- orthorhombic AlInO3 (Pmn2_1): DFT (PBEsol) electron band mass 0.36 mₑ